Within DD-PBE0 on HSE06 geometries, a vacancy of Si next to interstitial O in beta-Si3N4 in P63/m (charge -3, spin 1/2, about Cs symmetry, nucleus: N with 1 O at 1.33 Å and 2 Si at 1.75 Å, 1.33 Å from the atom with the most spin) is found to have an isotropic ¹⁴N hyperfine coupling a of 22.2 MHz, an axial ¹⁴N hyperfine coupling b (A∥ = a + 2b) of 14.7 MHz, a quadrupole coupling eQVzz/h of ¹⁴N of 4.09 MHz and a net spin on the atom (in its Voronoi cell) of 0.275 electrons.